K₂ZrH₆ (Ama2, orthorhombic) was studied in DFT (r2SCAN), where its mean electron effective mass equals 1.80 electron masses.

Within DFT (r2SCAN), AgAlSi₂O₆ (C2/c, monoclinic) is found to have a mean electron effective mass of 0.62 electron masses.

Li2HgNiF6 (P21/c) was studied in r²SCAN+U, where its mean electron effective mass equals 0.71 electron masses.

C₁₅H₁₄N₂O₃ (C2/c, monoclinic) was studied in r²SCAN+rVV10, where its mean electron effective mass equals 2.70 electron masses.

RbH₂Cl₃ (C2/c, monoclinic) was studied in DFT (r2SCAN), where its mean electron effective mass equals 0.44 electron masses.

Within DFT (r2SCAN), K2Cu2TeO6 (C2/m) is found to have a mean electron effective mass of 20.00 electron masses.

CuNi₃O₄ (Cmmm, orthorhombic) was studied in r²SCAN+U, where its mean electron effective mass equals 2.70 electron masses.

Within r²SCAN+rVV10, NaTlBr₄ (Cmcm, orthorhombic) is found to have a mean electron effective mass of 0.58 electron masses.

KYZnTe₃ (Cmcm, orthorhombic) was studied in r²SCAN+rVV10, where its mean electron effective mass equals 0.53 electron masses.

AuCrSnS₃ (Cmcm, orthorhombic) was studied in DFT (r2SCAN), where its mean electron effective mass equals 1.00 electron masses.

NiP2TeO8 (P21/m) was studied in r²SCAN+U, where its mean electron effective mass equals 40.00 electron masses.

Hf₂Sb₂S₇ (Imm2, orthorhombic) was studied in r²SCAN+rVV10, where its mean electron effective mass equals 0.95 electron masses.